Relaxed structures from a DFT study of a free-standing (101) film of 6 cation layers cut from tetragonal (P42/nmc) ZrO2; indexed on a 3.6 × 3.6 × 5.2 Å cell, 1×2 cell, bare, doped with 2 Al for Zr and 1 O vacancy per 91 Å² cell

They can include metastable forms, forms that only their symmetry keeps from distorting, and reference structures, such as a clean host or a free molecule. Many lattices were held, and may come from another functional. Learned potentials proposed many of the starting structures, and made any amorphous part.

A film (2 Al, 95 O and 46 Zr atoms), relaxed in r2SCAN+rVV10:
143
Lattice="7.1895 0 0 7.1895 12.6494 0 0 0 31" pbc="T T F"
O 3.382 0.108 7.041
O 7.493 6.447 7.016
O 3.863 6.469 7.038
O 6.993 0.116 7.053
O 5.563 3.655 7.31
O 9.164 3.655 7.313
O 8.885 9.967 7.325
O 12.485 9.962 7.329
Zr 3.781 4.624 7.907
Zr 7.377 4.622 7.909
Zr 7.083 10.932 7.938
Zr 10.673 10.934 7.94
Zr 2.028 1.378 8.034
Zr 5.627 1.384 8.038
Zr 5.219 7.733 8.035
Zr 8.824 7.714 8.024
O 3.759 2.213 8.595
O 7.355 2.227 8.592
O 7.098 8.528 8.62
O 10.685 8.554 8.62
O 5.561 5.844 8.842
O 9.146 5.837 8.858
O 8.904 12.146 8.87
O 12.491 12.151 8.863
O 3.749 4.397 9.975
O 7.326 4.4 9.986
O 7.12 10.7 10.009
O 10.725 10.71 10.02
O 1.936 1.641 10.277
O 5.536 1.64 10.275
O 8.926 7.95 10.303
O 5.317 7.95 10.294
Zr 3.738 2.528 10.859
Zr 7.332 2.53 10.861
Zr 5.392 5.669 10.892
Zr 8.977 5.681 10.902
Zr 7.121 8.82 10.906
Zr 10.714 8.833 10.904
Zr 9.062 11.97 10.924
Zr 12.655 11.963 10.919
O 3.668 0.201 11.484
O 7.262 0.19 11.488
O 7.183 6.522 11.494
O 10.784 6.501 11.521
O 5.49 3.784 11.767
O 9.09 3.79 11.759
O 8.957 10.084 11.791
O 12.56 10.075 11.792
O 3.688 2.349 12.94
O 7.294 2.345 12.933
O 7.171 8.623 12.99
O 10.753 8.629 12.985
O 12.645 12.249 13.241
O 5.41 5.904 13.291
O 8.981 5.908 13.294
O 9.057 12.246 13.252
Zr 3.664 0.474 13.802
Zr 7.251 0.467 13.804
Zr 5.416 3.645 13.838
Zr 9.013 3.648 13.825
Zr 7.191 6.76 13.926
Zr 10.796 6.755 13.887
Zr 9.034 9.913 13.877
Zr 12.635 9.901 13.876
O 3.622 4.476 14.443
O 7.232 10.788 14.411
O 10.835 10.783 14.431
O 7.22 4.439 14.489
O 1.869 1.762 14.706
O 5.471 1.758 14.703
O 5.389 8.039 14.776
O 8.981 8.038 14.785
O 3.664 0.311 15.867
O 7.241 0.282 15.876
O 7.162 6.557 15.99
O 10.804 6.578 15.973
O 12.64 10.222 16.187
O 9.03 10.257 16.182
O 5.377 3.87 16.274
O 9.061 3.873 16.274
Zr 1.835 1.634 16.733
Zr 5.464 1.587 16.747
Zr 10.846 11.081 16.737
Zr 7.231 11.069 16.769
Zr 3.62 4.746 16.912
Zr 7.216 4.654 16.926
Zr 5.442 7.852 16.877
Zr 9.036 7.875 16.854
O 7.237 2.448 17.237
O 10.816 8.789 17.33
O 7.253 8.768 17.373
O 3.654 2.348 17.512
O 9.037 12.42 17.657
O 12.616 12.369 17.666
O 5.37 5.969 17.799
O 9.006 6.011 17.761
O 7.232 10.946 18.849
O 10.812 10.947 18.832
O 7.215 4.414 18.997
O 3.48 4.497 19.029
O 5.406 8.315 19.072
O 9.097 8.247 19.181
O 5.554 1.77 19.283
O 1.776 1.91 19.376
Zr 3.728 2.597 19.738
Zr 10.849 9.105 19.736
Zr 9.03 12.232 19.655
Zr 12.631 12.2 19.717
Zr 7.237 9.02 19.751
Zr 5.551 5.748 19.874
Zr 9.022 5.886 19.85
O 7.239 6.824 19.941
Zr 7.247 2.675 20.279
O 3.605 0.333 20.403
O 10.938 6.71 20.38
O 7.278 0.31 20.506
O 12.595 10.33 20.635
O 9.014 10.472 20.724
O 5.411 3.879 20.798
O 8.629 4.179 21.142
O 3.564 2.461 21.788
O 7.206 8.879 21.79
O 10.787 8.927 21.834
O 5.703 6.265 21.983
O 9.038 6.602 22.005
O 12.605 12.441 22.093
O 6.767 2.162 22.272
Al 7.127 0.296 22.358
Zr 11.139 7.03 22.508
O 1.696 0.166 22.59
Zr 3.643 0.552 22.718
Al 8.96 4.93 22.719
Zr 12.552 10.168 22.659
Zr 4.997 3.394 22.836
Zr 8.931 10.202 22.777
O 3.517 4.934 23.185
Zr 7.273 7.292 23.183
O 7.131 11.136 23.225
O 10.789 11.067 23.346
O 5.384 8.241 23.643
O 7.624 5.351 23.753
O 8.69 8.57 23.906
O 4.514 1.874 23.984

A film (2 Al, 95 O and 46 Zr atoms), relaxed in r2SCAN+rVV10:
143
Lattice="7.1895 0 0 7.1895 12.6494 0 0 0 30.9" pbc="T T F"
O 3.342 0.162 7.007
O 6.942 0.164 7.01
O 3.825 6.488 7.012
O 7.439 6.476 7.001
O 5.523 3.68 7.29
O 9.12 3.679 7.29
O 8.848 10.014 7.28
O 12.444 10.011 7.284
Zr 3.737 4.653 7.893
Zr 7.333 4.652 7.895
Zr 7.043 10.976 7.889
Zr 10.634 10.977 7.891
Zr 1.993 1.425 8.004
Zr 5.589 1.428 8.005
Zr 8.791 7.744 7.997
Zr 5.19 7.756 8.001
O 3.719 2.251 8.584
O 7.315 2.254 8.586
O 7.062 8.577 8.565
O 10.652 8.589 8.568
O 5.518 5.869 8.822
O 9.109 5.864 8.828
O 8.854 12.191 8.828
O 12.447 12.193 8.827
O 3.702 4.425 9.967
O 7.291 4.425 9.97
O 7.077 10.749 9.962
O 10.67 10.752 9.966
O 5.285 7.999 10.243
O 8.883 7.996 10.246
O 1.899 1.657 10.264
O 5.492 1.66 10.264
Zr 7.083 8.874 10.841
Zr 10.676 8.877 10.847
Zr 3.695 2.553 10.851
Zr 7.291 2.55 10.855
Zr 5.355 5.691 10.876
Zr 8.946 5.691 10.882
Zr 9.019 12.017 10.879
Zr 12.615 12.019 10.877
O 3.626 0.215 11.486
O 7.221 0.218 11.477
O 7.15 6.562 11.452
O 10.748 6.558 11.454
O 5.461 3.803 11.742
O 9.055 3.8 11.74
O 8.911 10.127 11.745
O 12.505 10.13 11.742
O 3.665 2.353 12.93
O 7.26 2.352 12.936
O 7.107 8.69 12.921
O 10.711 8.691 12.929
O 5.365 5.957 13.219
O 8.952 5.959 13.212
O 9.009 12.25 13.253
O 12.609 12.251 13.258
Zr 3.616 0.485 13.826
Zr 7.215 0.481 13.836
Zr 5.384 3.641 13.824
Zr 8.981 3.628 13.826
Zr 7.161 6.816 13.807
Zr 10.754 6.808 13.804
Zr 8.986 9.972 13.822
Zr 12.581 9.974 13.814
O 3.59 4.508 14.372
O 7.189 4.501 14.394
O 10.78 10.806 14.444
O 7.184 10.79 14.451
O 1.86 1.759 14.71
O 5.44 1.761 14.707
O 5.336 8.097 14.711
O 8.915 8.095 14.702
O 3.639 0.298 15.904
O 7.257 0.291 15.895
O 7.137 6.639 15.882
O 10.716 6.636 15.864
O 5.378 3.949 16.142
O 8.997 3.926 16.14
O 8.996 10.201 16.23
O 12.561 10.207 16.235
Zr 7.198 4.742 16.746
Zr 1.81 1.59 16.801
Zr 5.418 1.607 16.778
Zr 3.588 4.768 16.753
Zr 8.932 7.917 16.762
Zr 5.376 7.952 16.762
Zr 7.183 11.064 16.82
Zr 10.776 11.091 16.79
O 3.627 2.468 17.332
O 7.203 2.508 17.253
O 10.74 8.707 17.43
O 7.159 8.766 17.382
O 8.932 6.028 17.657
O 5.316 6.069 17.66
O 9.025 12.346 17.679
O 12.666 12.391 17.665
O 3.537 4.607 18.837
O 7.138 4.619 18.837
O 7.18 10.882 18.894
O 10.907 10.859 18.887
O 1.776 2.007 19.055
O 5.48 1.964 19.119
O 8.915 8.076 19.235
O 5.356 8.186 19.293
Zr 3.627 2.691 19.722
Zr 5.278 5.877 19.681
Zr 8.901 5.851 19.703
Zr 10.695 8.999 19.716
Zr 12.653 12.235 19.735
Zr 7.222 2.776 19.792
Zr 9.096 12.144 19.754
O 3.647 0.503 19.917
Zr 7.158 9.078 19.966
O 7.318 0.434 20.33
O 7.07 6.673 20.405
O 10.696 6.558 20.529
O 9.017 10.272 20.615
O 8.888 4.032 20.715
O 5.342 4.146 20.754
O 12.778 10.437 20.879
O 3.598 2.471 21.744
O 10.739 8.794 21.727
O 7.071 2.537 21.838
O 9.244 12.485 21.913
O 5.389 0.152 21.967
O 7.534 8.689 21.991
Al 7.125 6.969 22.207
O 8.678 6.121 22.34
Zr 7.505 0.608 22.515
Al 12.672 11.069 22.545
O 5.463 6.589 22.633
Zr 10.602 6.912 22.715
Zr 9.321 9.92 22.727
Zr 5.289 3.753 22.842
Zr 8.776 3.842 22.773
Zr 3.635 0.88 22.979
O 7.139 11.295 23.19
O 3.477 4.746 23.279
O 11.047 11.157 23.288
O 1.757 1.8 23.576
O 7.056 4.374 23.592
O 4.97 2.059 23.899
O 9.676 8.336 23.856

A film (2 Al, 95 O and 46 Zr atoms), relaxed in r2SCAN+rVV10:
143
Lattice="7.1895 0 0 7.1895 12.6494 0 0 0 30.9" pbc="T T F"
O 3.341 0.151 7.009
O 6.991 0.179 7.044
O 7.507 6.464 6.989
O 3.797 6.534 7.063
O 5.531 3.698 7.299
O 9.148 3.699 7.3
O 8.862 10.021 7.305
O 12.467 10.003 7.319
Zr 3.752 4.663 7.902
Zr 7.355 4.66 7.909
Zr 7.068 10.984 7.91
Zr 10.645 10.988 7.921
Zr 2 1.42 8.012
Zr 5.61 1.445 8.025
Zr 8.82 7.726 8.009
Zr 5.189 7.794 8.039
O 3.732 2.244 8.586
O 7.336 2.292 8.578
O 7.087 8.549 8.599
O 10.657 8.621 8.619
O 5.55 5.892 8.822
O 12.464 12.207 8.834
O 9.109 5.863 8.869
O 8.885 12.193 8.857
O 3.74 4.43 9.961
O 7.288 4.444 9.997
O 7.087 10.744 9.975
O 10.71 10.771 10.006
O 1.907 1.684 10.265
O 5.519 1.687 10.256
O 5.294 7.995 10.276
O 8.905 7.984 10.301
Zr 3.714 2.559 10.858
Zr 7.309 2.567 10.86
Zr 5.375 5.695 10.874
Zr 8.953 5.718 10.915
Zr 7.102 8.875 10.873
Zr 10.689 8.894 10.88
Zr 9.047 12.031 10.912
Zr 12.63 12.014 10.891
O 7.238 0.231 11.473
O 3.652 0.264 11.462
O 10.769 6.535 11.509
O 7.156 6.56 11.505
O 5.459 3.814 11.767
O 9.079 3.822 11.755
O 8.934 10.139 11.76
O 12.535 10.128 11.766
O 3.664 2.384 12.948
O 7.279 2.379 12.93
O 7.151 8.684 12.957
O 10.723 8.683 12.958
O 9.041 12.3 13.229
O 12.619 12.298 13.226
O 5.38 5.928 13.288
O 8.965 5.939 13.281
Zr 3.643 0.505 13.816
Zr 7.23 0.497 13.814
Zr 5.393 3.669 13.839
Zr 8.991 3.662 13.828
Zr 10.775 6.814 13.846
Zr 7.165 6.82 13.875
Zr 9.008 9.965 13.85
Zr 12.615 9.965 13.85
O 10.809 10.832 14.408
O 7.212 10.856 14.376
O 3.597 4.487 14.477
O 7.2 4.472 14.479
O 1.841 1.784 14.724
O 5.466 1.788 14.714
O 5.372 8.096 14.729
O 8.944 8.088 14.743
O 3.66 0.337 15.873
O 7.226 0.324 15.894
O 7.123 6.612 15.944
O 10.783 6.635 15.917
O 9 10.3 16.146
O 12.624 10.275 16.15
O 5.385 3.885 16.267
O 9.004 3.883 16.268
Zr 10.818 11.097 16.743
Zr 1.805 1.644 16.767
Zr 5.437 1.605 16.768
Zr 7.195 4.733 16.849
Zr 3.597 4.793 16.832
Zr 5.415 7.909 16.833
Zr 9.013 7.941 16.815
Zr 7.209 11.095 16.776
O 7.224 8.821 17.336
O 10.796 8.85 17.26
O 7.21 2.429 17.399
O 3.629 2.399 17.471
O 5.323 6.025 17.735
O 8.985 6.071 17.678
O 9.05 12.417 17.667
O 12.598 12.371 17.679
O 7.23 10.973 18.848
O 10.797 10.952 18.847
O 7.206 4.509 18.923
O 3.44 4.564 18.943
O 5.374 8.368 19.04
O 9.078 8.306 19.131
O 5.441 1.758 19.28
O 1.813 1.869 19.342
Zr 3.673 2.698 19.713
Zr 9.037 12.206 19.682
Zr 12.625 12.188 19.722
Zr 5.483 5.828 19.819
Zr 8.985 5.913 19.775
Zr 7.218 9.043 19.761
Zr 10.831 9.107 19.769
O 7.198 6.865 19.872
Zr 7.21 2.737 20.034
O 10.884 6.772 20.331
O 7.263 0.378 20.447
O 3.618 0.19 20.561
O 5.349 3.941 20.667
O 12.636 10.358 20.684
O 8.939 10.467 20.772
O 8.699 4.121 20.969
O 3.587 2.425 21.736
O 7.194 8.784 21.781
O 10.787 8.922 21.824
O 5.617 6.254 21.942
O 8.963 6.516 21.887
O 6.785 2.349 22.098
Al 7.162 0.606 22.255
O 12.79 12.424 22.332
Zr 11.041 7.029 22.515
Al 8.916 4.839 22.584
O 1.624 0.226 22.688
Zr 3.659 0.51 22.737
Zr 4.992 3.443 22.748
Zr 12.627 10.141 22.745
Zr 8.935 10.051 22.838
O 3.452 4.906 23.11
Zr 7.226 7.191 23.136
O 10.779 11.058 23.329
O 7.536 5.206 23.59
O 7.181 10.669 23.56
O 5.358 8.151 23.65
O 8.88 8.276 23.793
O 4.568 1.919 23.911

A film (2 Al, 95 O and 46 Zr atoms), relaxed in r2SCAN+rVV10:
143
Lattice="7.1895 0 0 7.1895 12.6494 0 0 0 30.9" pbc="T T F"
O 3.287 0.166 6.987
O 6.947 0.203 7.022
O 3.768 6.538 7.046
O 7.466 6.475 6.984
O 5.497 3.707 7.289
O 9.11 3.708 7.291
O 8.819 10.037 7.284
O 12.425 10.025 7.296
Zr 3.715 4.675 7.895
Zr 7.318 4.671 7.903
Zr 7.023 11.004 7.884
Zr 10.603 11.004 7.896
Zr 1.964 1.437 7.995
Zr 5.577 1.47 8.008
Zr 8.78 7.744 7.996
Zr 5.154 7.8 8.024
O 3.696 2.257 8.575
O 7.301 2.306 8.576
O 7.046 8.569 8.573
O 10.621 8.635 8.593
O 5.513 5.902 8.816
O 8.836 12.209 8.839
O 12.417 12.23 8.809
O 9.08 5.872 8.853
O 7.026 10.763 9.948
O 3.71 4.439 9.957
O 7.253 4.454 9.99
O 10.668 10.791 9.979
O 5.481 1.695 10.249
O 1.872 1.692 10.258
O 5.257 8.014 10.258
O 8.864 8.003 10.268
Zr 7.065 8.898 10.844
Zr 3.678 2.567 10.854
Zr 7.273 2.574 10.859
Zr 5.34 5.701 10.874
Zr 8.921 5.722 10.898
Zr 10.649 8.914 10.852
Zr 12.588 12.034 10.863
Zr 9.007 12.056 10.89
O 7.198 0.244 11.461
O 3.61 0.27 11.462
O 7.13 6.576 11.487
O 10.728 6.558 11.479
O 9.051 3.83 11.741
O 12.479 10.15 11.749
O 8.879 10.16 11.723
O 5.434 3.815 11.763
O 3.635 2.383 12.941
O 7.26 2.38 12.933
O 7.107 8.714 12.924
O 10.647 8.708 12.927
O 5.341 5.972 13.234
O 8.996 12.285 13.227
O 12.582 12.313 13.212
O 8.935 5.941 13.267
Zr 3.612 0.501 13.824
Zr 7.177 0.498 13.82
Zr 5.371 3.641 13.84
Zr 8.975 3.667 13.821
Zr 7.123 6.846 13.818
Zr 10.748 6.839 13.805
Zr 8.958 9.999 13.812
Zr 12.564 10.009 13.828
O 3.594 4.5 14.448
O 7.165 4.495 14.436
O 7.158 10.866 14.379
O 10.761 10.855 14.399
O 1.838 1.733 14.682
O 5.439 1.813 14.74
O 8.874 8.09 14.703
O 5.304 8.162 14.695
O 3.743 0.327 15.906
O 7.117 0.322 15.897
O 6.944 6.627 15.887
O 10.802 6.667 15.874
O 8.974 3.88 16.145
O 8.948 10.305 16.122
O 12.56 10.313 16.21
O 5.388 3.88 16.311
Zr 1.835 1.618 16.697
Zr 7.214 4.773 16.749
Zr 8.947 7.982 16.742
Zr 3.585 4.807 16.787
Zr 5.329 7.918 16.8
Zr 7.163 11.123 16.805
Zr 10.735 11.103 16.785
Zr 5.413 1.586 16.887
O 7.169 8.808 17.324
O 10.695 8.85 17.291
O 7.297 2.349 17.467
O 3.542 2.407 17.454
O 8.884 6.11 17.503
O 9.044 12.454 17.605
O 5.189 6.069 17.834
O 12.653 12.391 17.941
O 7.422 4.512 18.777
O 3.189 4.566 18.78
O 7.492 10.902 18.825
O 10.595 10.918 18.853
O 5.301 8.495 18.972
O 5.412 2.221 19.073
O 8.979 8.107 19.139
O 1.864 1.67 19.507
Zr 8.804 5.908 19.627
Al 5.28 6.126 19.621
Zr 7.264 2.727 19.704
Zr 3.612 2.842 19.711
Zr 7.144 9.014 19.666
Zr 10.721 9.058 19.725
Zr 9.035 12.105 19.669
Al 12.655 12.176 19.738
O 6.91 6.789 19.917
O 10.878 6.761 20.301
O 6.943 0.381 20.425
O 3.994 0.331 20.455
O 5.276 4.503 20.451
O 12.711 10.614 20.629
O 8.942 3.957 20.722
O 9.018 10.144 20.68
O 7.021 8.788 21.7
O 3.932 2.683 21.849
O 6.894 2.722 21.848
O 8.739 6.334 21.761
O 11.018 8.903 21.829
O 9.073 12.372 21.805
Zr 3.611 0.701 22.426
Zr 7.319 0.679 22.447
Zr 5.348 4.262 22.39
O 5.334 6.348 22.4
Zr 10.514 6.978 22.424
Zr 8.839 3.845 22.678
Zr 12.733 10.106 22.69
Zr 9.151 10.193 22.651
Zr 7.12 7.233 22.96
O 7.311 11.147 23.134
O 5.466 0.577 23.157
O 3.381 4.902 23.189
O 10.888 11.147 23.186
O 1.788 1.835 23.259
O 7.199 4.875 23.378
O 9.057 8.234 23.488
O 5.91 8.552 23.916

A film (2 Al, 95 O and 46 Zr atoms), relaxed in r2SCAN+rVV10:
143
Lattice="7.1895 0 0 7.1895 12.6494 0 0 0 30.7" pbc="T T F"
O 3.311 0.165 7.006
O 7.462 6.514 7.018
O 7.021 0.234 7.074
O 3.8 6.549 7.056
O 5.52 3.719 7.317
O 9.128 3.737 7.305
O 8.854 10.044 7.317
O 12.47 10.044 7.318
Zr 3.731 4.693 7.909
Zr 7.342 4.694 7.923
Zr 7.063 11.017 7.919
Zr 10.649 11.013 7.928
Zr 1.976 1.426 8.017
Zr 5.606 1.494 8.042
Zr 5.195 7.805 8.038
Zr 8.807 7.774 8.021
O 3.712 2.261 8.591
O 7.329 2.334 8.606
O 7.076 8.594 8.612
O 10.662 8.645 8.61
O 5.524 5.916 8.839
O 12.455 12.243 8.83
O 9.1 5.895 8.867
O 8.891 12.209 8.877
O 3.715 4.456 9.974
O 7.266 4.481 10.008
O 7.075 10.782 9.981
O 10.727 10.798 10.015
O 1.893 1.7 10.284
O 5.504 1.711 10.266
O 5.292 8.025 10.284
O 8.902 8.023 10.29
Zr 3.696 2.585 10.864
Zr 7.299 2.6 10.873
Zr 5.364 5.719 10.894
Zr 8.948 5.742 10.914
Zr 7.096 8.909 10.878
Zr 10.688 8.918 10.88
Zr 12.619 12.04 10.89
Zr 9.038 12.064 10.928
O 3.644 0.282 11.487
O 7.227 0.257 11.491
O 7.156 6.6 11.501
O 10.753 6.572 11.505
O 5.438 3.833 11.777
O 9.045 3.848 11.755
O 8.936 10.169 11.757
O 12.55 10.155 11.782
O 7.254 2.402 12.949
O 3.617 2.405 12.95
O 7.187 8.722 12.965
O 10.725 8.718 12.957
O 12.612 12.322 13.237
O 5.374 5.989 13.252
O 8.96 5.959 13.281
O 9.025 12.3 13.256
Zr 3.645 0.533 13.832
Zr 7.207 0.522 13.828
Zr 8.971 3.689 13.838
Zr 7.153 6.849 13.847
Zr 10.777 6.839 13.847
Zr 9.014 9.997 13.844
Zr 5.376 3.671 13.855
Zr 12.608 10.005 13.862
O 3.591 4.529 14.446
O 7.21 10.871 14.419
O 10.812 10.863 14.425
O 7.166 4.518 14.453
O 1.808 1.76 14.708
O 5.404 1.839 14.742
O 8.992 8.081 14.736
O 5.389 8.16 14.734
O 3.714 0.353 15.906
O 7.062 0.351 15.912
O 10.94 6.647 15.928
O 7.074 6.652 15.92
O 9.012 10.288 16.143
O 8.975 3.923 16.162
O 12.61 10.305 16.237
O 5.37 3.917 16.305
Zr 1.757 1.651 16.726
Zr 3.556 4.784 16.812
Zr 7.178 4.792 16.822
Zr 5.432 7.903 16.849
Zr 9.032 7.973 16.773
Zr 7.234 11.131 16.77
Zr 10.807 11.146 16.784
Zr 5.365 1.609 16.887
O 10.786 8.828 17.35
O 7.226 2.454 17.433
O 7.271 8.802 17.371
O 3.49 2.425 17.451
O 9.039 6.114 17.56
O 8.952 12.461 17.57
O 5.471 6.06 17.913
O 12.512 12.417 17.93
O 7.571 4.569 18.818
O 7.352 10.936 18.813
O 10.481 10.942 18.814
O 3.363 4.569 18.851
O 5.429 8.446 19.022
O 5.368 2.23 19.06
O 9.047 8.07 19.214
O 1.735 1.691 19.428
Zr 8.901 12.133 19.65
Zr 3.522 2.726 19.734
Zr 7.159 2.823 19.75
Zr 9.09 5.875 19.682
Al 5.475 6.102 19.714
Zr 7.255 9.054 19.695
Zr 10.824 9.119 19.662
Al 12.523 12.209 19.728
O 7.08 6.748 20.312
O 6.825 0.346 20.433
O 3.855 0.409 20.405
O 3.917 6.766 20.352
O 5.536 4.454 20.496
O 8.872 10.203 20.617
O 12.461 10.635 20.598
O 9.012 3.908 20.74
O 10.781 8.988 21.691
O 3.903 2.678 21.845
O 9.122 6.236 21.805
O 6.945 8.891 21.772
O 8.944 12.389 21.764
O 6.873 2.634 21.866
Zr 5.458 4.194 22.445
Zr 3.488 0.665 22.453
Zr 7.221 0.657 22.453
O 5.5 6.259 22.467
Zr 7.417 7.011 22.485
Zr 10.878 7.176 22.587
Zr 8.917 10.161 22.612
Zr 9.109 3.823 22.711
Zr 12.476 10.135 22.678
O 5.354 0.533 23.143
O 7.151 11.134 23.165
O 10.681 11.178 23.167
O 1.819 1.795 23.289
O 3.589 4.821 23.321
O 7.397 4.827 23.264
O 8.919 8.227 23.421
O 4.958 8.494 23.694

A film (2 Al, 95 O and 46 Zr atoms), relaxed in r2SCAN+rVV10:
143
Lattice="7.1895 0 0 7.1895 12.6494 0 0 0 30.7" pbc="T T F"
O 6.919 0.121 6.996
O 3.827 6.531 7.041
O 7.504 6.473 6.989
O 3.421 0.191 7.06
O 5.541 3.72 7.278
O 9.149 3.683 7.304
O 8.886 10.019 7.298
O 12.46 9.996 7.317
Zr 3.77 4.67 7.897
Zr 7.35 4.659 7.889
Zr 7.074 10.971 7.914
Zr 10.657 10.982 7.924
Zr 5.584 1.386 8.004
Zr 2.025 1.459 8.026
Zr 8.827 7.736 8.003
Zr 5.201 7.794 8.024
O 7.318 2.241 8.555
O 3.753 2.288 8.591
O 7.097 8.572 8.582
O 10.67 8.601 8.624
O 5.561 5.893 8.819
O 9.131 5.871 8.849
O 8.866 12.202 8.827
O 12.487 12.18 8.862
O 7.317 4.429 9.968
O 3.743 4.45 9.965
O 7.108 10.744 9.997
O 10.69 10.758 9.991
O 1.918 1.691 10.241
O 5.508 1.667 10.268
O 5.319 8 10.275
O 8.91 7.984 10.289
Zr 3.72 2.574 10.847
Zr 7.302 2.556 10.841
Zr 5.392 5.712 10.866
Zr 8.983 5.71 10.893
Zr 7.121 8.872 10.872
Zr 10.701 8.879 10.893
Zr 9.029 12.01 10.885
Zr 12.629 12.018 10.917
O 3.627 0.239 11.469
O 7.244 0.238 11.466
O 7.185 6.544 11.502
O 10.788 6.557 11.486
O 5.482 3.82 11.739
O 9.101 3.819 11.742
O 8.943 10.128 11.763
O 12.513 10.126 11.775
O 3.693 2.377 12.928
O 7.283 2.384 12.915
O 7.149 8.676 12.948
O 10.714 8.672 12.981
O 9.015 12.27 13.242
O 12.614 12.32 13.221
O 5.412 5.938 13.264
O 8.999 5.944 13.272
Zr 3.616 0.499 13.795
Zr 7.222 0.511 13.816
Zr 5.445 3.679 13.803
Zr 9.056 3.664 13.814
Zr 7.198 6.815 13.867
Zr 10.811 6.787 13.867
Zr 12.575 9.943 13.855
Zr 8.981 9.967 13.853
O 3.658 4.488 14.429
O 7.252 4.491 14.45
O 7.163 10.83 14.396
O 10.793 10.839 14.405
O 1.867 1.778 14.69
O 5.491 1.826 14.719
O 5.38 8.086 14.743
O 8.901 8.076 14.752
O 3.668 0.347 15.867
O 7.234 0.328 15.883
O 10.782 6.607 15.908
O 7.122 6.596 15.992
O 8.968 10.316 16.116
O 9.081 3.888 16.216
O 12.547 10.249 16.207
O 5.484 3.952 16.281
Zr 1.937 1.622 16.75
Zr 5.498 1.651 16.76
Zr 7.321 4.718 16.786
Zr 8.914 7.873 16.797
Zr 7.169 11.088 16.76
Zr 10.744 11.112 16.754
Zr 3.7 4.764 16.929
Zr 5.32 7.956 16.865
O 7.185 8.824 17.309
O 10.639 8.799 17.323
O 7.318 2.416 17.43
O 3.703 2.482 17.36
O 9.056 5.979 17.725
O 9.088 12.438 17.654
O 12.615 12.415 17.651
O 5.123 6.188 17.897
O 7.139 4.607 18.842
O 10.718 10.902 18.849
O 7.318 10.993 18.814
O 3.843 4.402 19.046
O 5.283 8.635 18.967
O 2.058 1.966 19.192
O 5.448 1.982 19.178
O 8.841 8.124 19.175
Al 3.753 2.639 19.481
Al 4.943 5.786 19.642
Zr 7.403 2.729 19.67
Zr 10.633 9.002 19.696
Zr 9.145 12.125 19.696
Zr 12.732 12.387 19.656
Zr 8.647 5.962 19.756
Zr 7.055 9.096 19.806
O 6.784 6.88 20.096
O 3.735 0.35 20.305
O 7.364 0.528 20.308
O 10.727 6.798 20.335
O 12.798 10.587 20.605
O 8.73 4.085 20.68
O 8.928 10.224 20.678
O 3.908 2.702 21.335
O 5.443 5.193 21.251
O 10.993 9.032 21.749
O 6.852 2.63 21.764
O 8.612 6.279 21.934
O 6.813 8.782 21.917
O 9.157 12.445 21.927
O 12.718 12.625 22.125
Zr 6.603 6.674 22.225
Zr 7.448 0.696 22.444
Zr 3.687 0.954 22.415
Zr 10.448 7.118 22.589
Zr 12.72 10.464 22.553
Zr 8.658 3.968 22.656
Zr 9.236 10.224 22.73
Zr 5.087 3.776 22.751
O 1.77 1.994 23.216
O 3.287 4.826 23.167
O 7.366 11.189 23.263
O 6.916 4.785 23.374
O 5.059 7.101 23.396
O 10.937 11.139 23.36
O 9.297 8.421 23.577
O 4.76 2.07 23.711
